transition-state theory on r²SCAN+rVV10 (no better than guessing on published processes) predicts that the initial uptake of RuO4 after the inhibitor hexafluoroacetylacetone (enol) (100 Pa; a full layer wherever it stays) on bare Cu(111) versus methylated amorphous SiO2 (a model of SiOCH), with 2.8 Si-CH3 and 1.4 OH per nm² (precursor at 10 Pa) (remark: this method missed its lab check on sticking probabilities; first steps on ideal surfaces, not a film's selectivity; one patch of a glass that a learned potential made; the slab may have a lower form; this approach missed its lab check on selectivity; uptake on Cu(111) may be too high; uptake on SiOCH may be too low) has a lg of the substrate-to-substrate uptake rate ratio, Cu(111) divided by SiOCH, T = 150 °C of 13.2, a lg of the substrate-to-substrate uptake rate ratio, Cu(111) divided by SiOCH, T = 250 °C of 11.5 and a lg of the substrate-to-substrate uptake rate ratio, Cu(111) divided by SiOCH, T = 350 °C of 10.2.